formula	space group	system	method	remark	result	experiment
AlF$_{7}$MgNa$_{2}$	Imma	S substitutional on F (SF) (next to 1 Al), 1 in 28	r²SCAN+D3(BJ)-ATM	-	net spin moment of the cell 1 μB; largest spin moment on one atom 0.631 μB	-
C$_{4}$Hf$_{4}$NZr	R3m	Sn substitutional on Zr (SnZr), 1 in 4	BEEF-vdW	-	density of states within about 0.4 eV of the Fermi level 0.164 states/eV per atom	-
ordered In$_{0.375}$Ga$_{0.25}$Al$_{0.375}$N	Cmm2	Zn substitutional on Ga (ZnGa) (site 2 of 2), 1 in 4	HSE06 hybrid DFT	-	calculated widest gap near the Fermi level 1.389 eV; calculated gap between filled and empty levels 0.000 eV; net spin moment of the cell 1 μB; largest spin moment on one atom 0.198 μB	-
Ba$_{2}$Bi$_{2}$Mg	C2/c	In substitutional on Mg (InMg), 1 in 6	DFT (PBEsol)	-	substitution energy 0.80 eV	-
AgCu2Al	Pmmn	(100) surface, 4.3 Å film	DFT (PBEsol)	-	calculated band gap 0.00 eV	-
BeZnS2	Pmn21	(010) surface, 21.7 Å film	DFT-LDA	-	calculated band gap 2.82 eV	-
N$_{2}$Ti$_{3}$V	Imma	-	vdW-DF-cx	doubtful: it includes the strain energy of another functional's geometry	formation energy -1.52 eV per atom	-
Bi$_{3}$Sr$_{5}$	P6$_{3}$/mcm	Eu substitutional on Sr (EuSr) (14-fold site), 1 in 20	HSE06 hybrid DFT	doubtful: the cells may be in different spin or electronic states, so their differences needn't come from the stated change	density of states within about 0.4 eV of the Fermi level 0.069 states/eV per atom	-
SrTiO3	P21/m	(100) surface, 16.1 Å film	HSE06 hybrid DFT	-	calculated smallest direct gap 5.082 eV	bulk SrTiO3 (cubic perovskite): smallest direct gap 3.75 eV (298 K, Gamma-Gamma)
GePtSnTi$_{6}$	P$\bar{6}$	-	HSE06 hybrid DFT	-	calculated band gap 0.00 eV	-
Ca$_{2}$MgO$_{3}$	P$\bar{3}$m1	(11$\bar{2}$0) face, 8.1 Å film	HSE06 hybrid DFT	-	surface energy 1.56 J/m²	-
fergusonite yttrium orthoniobate	C2/c	Mo substitutional on Y (MoY), 1 in 4	r2SCAN meta-GGA	doubtful: differences from other cells or methods may come from unequal k-meshes, smearings or other settings	largest spin moment on one atom 1.899 μB	-
CrInO$_{2}$	R$\bar{3}$m	(11$\bar{2}$0) face, 6.0 Å film	SevenNet-l3i5 (machine-learned potential)	-	surface energy 1.11 J/m²	-
O$_{6}$RuScSr$_{2}$	R$\bar{3}$	neutral Sc-on-Sr antisite defect (ScSr), 30-atom cell, from the pure elements	DFT (PBEsol)	not the ground state	formation energy -0.71 eV	-
InLaMgZn$_{2}$	I$\bar{4}$m2	neutral Zn-on-Mg antisite defect (ZnMg), 25-atom cell	HSE12s	-	density of states within about 0.4 eV of the Fermi level 0.455 states/eV per atom	-
In$_{2}$LaPd	-	(001)-oriented slab, about 11 Å thick, with Zn for the outermost In	HSE06 hybrid DFT	-	work function 3.81 eV	-
B2 PtAl	Pm-3m	-	SOGGA	-	density of states within about 0.4 eV of the Fermi level 0.339 states/eV per atom; shear modulus (Hill average) 36.85 GPa; Young's modulus (Hill average) 104.4 GPa; elastic constant C11 216.7 GPa; elastic constant C12 205.4 GPa; elastic constant C44 97.54 GPa	-
LaTiPt2Zn	I-4m2	(100) surface, 6.0 Å film	r2SCAN meta-GGA	-	density of states within about 0.2 eV of the Fermi level 0.753 states/eV per atom	-
Co$_{2}$CuRu	I$\bar{4}$m2	(100) face, 7.0 Å film	rMS-RPBEl	-	magnetic moment 1.37 μB per atom	-
CeRhPb	P-62m	(10-10) surface, 6.5 Å film	DFT (PBEsol)	-	surface energy 1.25 J/m²	-
Au$_{2}$GaZr	Fm$\bar{3}$m	-	HSE06 hybrid DFT	doubtful	density of states within about 0.2 eV of the Fermi level 0.285 states/eV per atom; mean Fermi velocity 8.632 10⁵ m/s	-
Fe$_{3}$Sn	Pm$\bar{3}$m	-	TM	-	density of states within about 0.2 eV of the Fermi level 0.683 states/eV per atom; mean Fermi velocity 3.224 10⁵ m/s; spin polarisation near the Fermi level -12.23 %; largest spin moment on one atom 2.360 μB	Fe3Sn (D0_19, P63/mmc): ordered moment 2.27 μB (for Fe, 77 K)
CuRh$_{4}$	I4/m	-	rev-vdW-DF2	doubtful: it includes the strain energy of another functional's geometry	formation energy 0.04 eV per atom	-
Al$_{6}$AsP$_{2}$Sb$_{3}$	P3m1	Sn substitutional on Sb (SnSb) (site 1 of 3), 1 in 12	AM05	doubtful: it includes the strain energy of another functional's geometry	substitution energy 0.93 eV	-
FeHf$_{3}$Pt$_{12}$	P4/mmm	-	optPBE-vdW	-	density of states within about 0.4 eV of the Fermi level 0.533 states/eV per atom; spin polarisation near the Fermi level -29.32 %; largest spin moment on one atom 3.354 μB	-
KCdN3O6	R3	Mg substituting for K, 1 in 4	r2SCAN meta-GGA	-	calculated widest gap near the Fermi level 2.134 eV; calculated gap between filled and empty levels 0.177 eV	-
Hf$_{4}$Ru$_{5}$Y	P4/mmm	(110) face, 6.9 Å film	HSE06 hybrid DFT	-	density of states within about 0.2 eV of the Fermi level 0.575 states/eV per atom	-
Co$_{2}$Cu$_{5}$	C2/m	(100) face, 4.1 Å film	optPBE-vdW	-	density of states within about 0.2 eV of the Fermi level 0.790 states/eV per atom; spin polarisation near the Fermi level -54.04 %; largest spin moment on one atom 1.663 μB	-
ScZn$_{2}$	P$\bar{6}$2m	neutral Zn vacancy (VZn) (next to 6 Sc and 3 Zn), 27-atom cell	vdW-DF3-opt2	-	density of states within about 0.4 eV of the Fermi level 0.651 states/eV per atom	-
In2TaNbO8	P2	-	DFT (PBEsol)	-	hole mass (harmonic mean over directions) 1.978 m_e; shear modulus (Hill average) 68.29 GPa; Young's modulus (Hill average) 181.6 GPa; highest zone-centre vibration of the computed cell 798.6 cm⁻¹; energy of mixing from InNbO4 and InTaO4 in the P2/c structure -0.047 meV/atom; Poisson's ratio (Hill average) 0.330	-
AuSbSn$_{4}$	C2/c	(001) face, 11.8 Å film	HSE06 hybrid DFT	doubtful: it includes the strain energy of another functional's geometry	surface energy 0.35 J/m²	-
Cd$_{2}$S$_{2}$SeZn	Cmc2$_{1}$	-	Stillinger-Weber (force field)	-	volume 24.1 Å³ per atom	-